DFT results

[r2SCAN meta-GGA] Au2 Hf1 Zn1 [Fm-3m] (remark: metallic, and in good metals electrons carry most of the heat): K/μ = 7.20, speed of longitudinal sound waves = 3.47 km/s, transverse sound velocity = 1.19 km/s, Debye sound velocity vD = 1.35 km/s, θD = 155 K, minimum lattice contribution to the thermal conductivity = 0.48 W/(m·K)